1. SrAtF [P4/nmm]: r2SCAN+rVV10 shifted to the HSE06 gap direct absorption onset at α = 1 μm⁻¹ 4.24 eV, computed offset of the absorption onset above the band gap 0.03 eV, direct absorption onset at α = 10 μm⁻¹ 5.01 eV, 589 nm absorption coefficient due to k-conserving transitions 0.00 per μm, ideal PCE at 0.5 μm absorber thickness (direct transitions only) 0.0 %
2. Rb3AmV2O8 [P-3m1]: r2SCAN shifted to the HSE06 gap direct absorption onset at α = 1 μm⁻¹ 3.21 eV, computed offset of the absorption onset above the band gap 0.04 eV, direct absorption onset at α = 10 μm⁻¹ 3.27 eV, 589 nm absorption coefficient due to k-conserving transitions 0.00 per μm, ideal PCE at 0.5 μm absorber thickness (direct transitions only) 1.5 %
3. RbGa(SeO3)(SeO4) [R-3m]: r2SCAN shifted to the HSE06 gap direct absorption onset at α = 1 μm⁻¹ 5.21 eV, computed offset of the absorption onset above the band gap 0.76 eV, direct absorption onset at α = 10 μm⁻¹ 6.34 eV, 589 nm absorption coefficient due to k-conserving transitions 0.00 per μm, ideal PCE at 0.5 μm absorber thickness (direct transitions only) 0.0 %
4. Na5Hf2F13 [C2/m]: r2SCAN shifted to the HSE06 gap direct absorption onset at α = 1 μm⁻¹ 9.44 eV, computed offset of the absorption onset above the band gap 0.42 eV, direct absorption onset at α = 10 μm⁻¹ 9.73 eV, 589 nm absorption coefficient due to k-conserving transitions 0.00 per μm, ideal PCE at 0.5 μm absorber thickness (direct transitions only) 0.0 %
5. MnTe2O5 [Pbcn]: r2SCAN+U shifted to the HSE06 gap direct absorption onset at α = 1 μm⁻¹ 3.21 eV, computed offset of the absorption onset above the band gap 0.20 eV, direct absorption onset at α = 10 μm⁻¹ 4.39 eV, 589 nm absorption coefficient due to k-conserving transitions 0.00 per μm, ideal PCE at 0.5 μm absorber thickness (direct transitions only) 2.5 %
6. K3Ag3CdBr8 [R-3m]: r2SCAN+rVV10 shifted to the HSE06 gap direct absorption onset at α = 1 μm⁻¹ 4.78 eV, computed offset of the absorption onset above the band gap 1.24 eV, direct absorption onset at α = 10 μm⁻¹ 5.35 eV, 589 nm absorption coefficient due to k-conserving transitions 0.00 per μm, ideal PCE at 0.5 μm absorber thickness (direct transitions only) 0.1 %
7. C4H4N2O2 [Pbca]: r2SCAN+rVV10 shifted to the HSE06 gap direct absorption onset at α = 1 μm⁻¹ 6.71 eV, computed offset of the absorption onset above the band gap 0.46 eV, direct absorption onset at α = 10 μm⁻¹ 7.60 eV, 589 nm absorption coefficient due to k-conserving transitions 0.00 per μm, ideal PCE at 0.5 μm absorber thickness (direct transitions only) 0.0 %
8. Rb2PaBr4Cl2 [C2/m]: r2SCAN+rVV10 shifted to the HSE06 gap direct absorption onset at α = 1 μm⁻¹ 4.54 eV, computed offset of the absorption onset above the band gap 1.22 eV, direct absorption onset at α = 10 μm⁻¹ 6.29 eV, 589 nm absorption coefficient due to k-conserving transitions 0.00 per μm, ideal PCE at 0.5 μm absorber thickness (direct transitions only) 0.1 %
9. Rb3Y2InO6 [C2/m]: r2SCAN shifted to the HSE06 gap direct absorption onset at α = 1 μm⁻¹ 4.70 eV, computed offset of the absorption onset above the band gap 0.13 eV, direct absorption onset at α = 10 μm⁻¹ 5.43 eV, 589 nm absorption coefficient due to k-conserving transitions 0.00 per μm, ideal PCE at 0.5 μm absorber thickness (direct transitions only) 0.0 %
10. C12H32Br2NiO4S6 [P-1]: r2SCAN+rVV10 shifted to the HSE06 gap direct absorption onset at α = 1 μm⁻¹ 3.66 eV, computed offset of the absorption onset above the band gap 0.08 eV, direct absorption onset at α = 10 μm⁻¹ 4.75 eV, 589 nm absorption coefficient due to k-conserving transitions 0.00 per μm, ideal PCE at 0.5 μm absorber thickness (direct transitions only) 0.4 %
11. Ba2Mg3H10 [C2/m]: r2SCAN shifted to the HSE06 gap direct absorption onset at α = 1 μm⁻¹ 4.49 eV, computed offset of the absorption onset above the band gap 0.46 eV, direct absorption onset at α = 10 μm⁻¹ 4.80 eV, 589 nm absorption coefficient due to k-conserving transitions 0.00 per μm, ideal PCE at 0.5 μm absorber thickness (direct transitions only) 0.0 %
12. Li3AgO3 [P4_2/mnm]: r2SCAN shifted to the HSE06 gap direct absorption onset at α = 1 μm⁻¹ 3.09 eV, computed offset of the absorption onset above the band gap 0.23 eV, direct absorption onset at α = 10 μm⁻¹ 3.16 eV, 589 nm absorption coefficient due to k-conserving transitions 0.00 per μm, ideal PCE at 0.5 μm absorber thickness (direct transitions only) 3.4 %
13. C17H17NO [P2_1]: r2SCAN+rVV10 shifted to the HSE06 gap direct absorption onset at α = 1 μm⁻¹ 3.70 eV, computed offset of the absorption onset above the band gap 0.02 eV, direct absorption onset at α = 10 μm⁻¹ 3.87 eV, 589 nm absorption coefficient due to k-conserving transitions 0.00 per μm, ideal PCE at 0.5 μm absorber thickness (direct transitions only) 0.5 %
14. Rb2BeO2 [C2/m]: r2SCAN shifted to the HSE06 gap direct absorption onset at α = 1 μm⁻¹ 4.04 eV, computed offset of the absorption onset above the band gap 0.41 eV, direct absorption onset at α = 10 μm⁻¹ 5.48 eV, 589 nm absorption coefficient due to k-conserving transitions 0.00 per μm, ideal PCE at 0.5 μm absorber thickness (direct transitions only) 0.0 %
15. ZnInAlF6 [Imma]: r2SCAN shifted to the HSE06 gap direct absorption onset at α = 1 μm⁻¹ 5.10 eV, computed offset of the absorption onset above the band gap 0.10 eV, direct absorption onset at α = 10 μm⁻¹ 5.12 eV, 589 nm absorption coefficient due to k-conserving transitions 0.00 per μm, ideal PCE at 0.5 μm absorber thickness (direct transitions only) 0.0 %
16. ZrP2S6 [Fdd2]: r2SCAN+rVV10 shifted to the HSE06 gap direct absorption onset at α = 1 μm⁻¹ 3.04 eV, computed offset of the absorption onset above the band gap 0.04 eV, direct absorption onset at α = 10 μm⁻¹ 3.10 eV, 589 nm absorption coefficient due to k-conserving transitions 0.00 per μm, ideal PCE at 0.5 μm absorber thickness (direct transitions only) 4.1 %